According to r2SCAN, Ga [R3̄m] (-2.25% biaxial strain in the (0001) plane) has an electronic DOS in a window of about ±0.4 eV centered on the Fermi energy of 0.194 states/eV per atom and a direction-averaged in-plane stress σ_ip (positive for tension) of -2.874 GPa. At the PET-OMat-S (machine-learned potential) level, In4AsSb3 [Pmm2] shows a V/N of 34.7 Å3/atom. At the r2SCAN+rVV10 level, BrCl₃CsFr₃ [Amm2] shows a V/N of 44.9 Å3/atom. At the PBEsol level, Al₄As₄GaInP₂ [Cm] (on the lattice of InGaAl4Sb4P2) shows a median photon energy hν for optical transitions of 3.466 eV. According to r2SCAN+D3(BJ), Hf₃NbSe₈ [P6̄m2] has an electronic DOS in a window of about ±0.4 eV centered on the Fermi energy of 0.326 states/eV per atom. When CrO2 (P42/mnm) is measured, the saturation moment per atom is 0.677 μB (0 K). At the PBEsol level, rutile CrO2 [P42/mnm] (remark: not the ground state) shows a magnetic moment of 0.00 μB/atom. According to r2SCAN, FeLiNbSn [F4̄3m] (+0.5% biaxial strain in the (001) plane) has an E(ε) − E(0) of 0.568 meV atom⁻¹ and a direction-averaged in-plane stress σ_ip (positive for tension) of 1.446 GPa. At the HSE06 level, As₄CdGe₂Zn [I4̄] shows a theoretical band gap of 0.72 eV. At the MS1 level, BeAl2SiN4 [I-42m] (remark: doubtful) shows a hole effective mass (harmonic mean over directions) of 0.719 mₑ. According to HSE06, O₄VW [Pmn2₁] (remark: doubtful) has a V/N of 11.7 Å3/atom. At the mBEEF level, O₄PtSn [Cmmm] (remark: doubtful: the gap is so narrow that the bands may be crossed or inverted) shows a theoretical band gap of 0.03 eV. According to PBEsol, F₆InNaTi [P312] has a hole effective mass (harmonic mean over directions) of 1.420 mₑ.